Task: estimate the PBEsol result for intermetallic LaAu₄Ga₃ (space group P4/mmm).
Answer: density of states within about 0.4 eV of the Fermi energy 0.437 states/eV per atom

Q: What does optPBE-vdW give for Ta3NbRu4 (space group I4/mmm)?
A: The density of states within about 0.4 eV of the Fermi energy is 1.050 states/eV per atom.

Task: estimate the HSE06 result for a neutral missing Np atom in NpAs₂ (neptunium arsenide) (space group P4/nmm) (24-atom cell).
Answer: density of states within about 0.4 eV of the Fermi energy 0.443 states/eV per atom, DOS spin polarization near EF 9.37 % and largest atomic spin magnetic moment 2.945 Bohr magnetons

Task: estimate the rMS-RPBEl result for a neutral missing C atom in V₂Ta₃CN₄ (space group P6̄m2) (40-atom cell).
Answer: density of states within about 0.4 eV of the Fermi energy 0.358 states/eV per atom

Task: estimate the GAM result for a Tl atom occupying an In lattice site in GaInCo₂Ir₂Hf₂ (space group P4̄m2) (1 in 4).
Answer: density of states within about 0.4 eV of the Fermi energy 0.424 states/eV per atom, DOS spin polarization near EF 38.74 %, net magnetic moment of the simulation cell (spin only) 8.155 Bohr magnetons and largest atomic spin magnetic moment 1.112 Bohr magnetons

Task: estimate the SOGGA result for Fe₇InN₂ (iron indium nitride) (space group Fm3̄m).
Answer: density of states within about 0.4 eV of the Fermi energy 1.082 states/eV per atom, DOS spin polarization near EF -50.83 % and largest atomic spin magnetic moment 2.994 Bohr magnetons

Q: What does MS-B86bl give for the neutral Ru self-interstitial in intermetallic La₉Ru₄In₅ (space group I4/mmm) (36-atom cell)?
A: The density of states within about 0.4 eV of the Fermi energy is 0.691 states/eV per atom.

Task: estimate the HSE06 result for Pt substituting for Pd in PdBiSe (space group P213) (1 in 8).
Answer: density of states within about 0.4 eV of the Fermi energy 0.335 states/eV per atom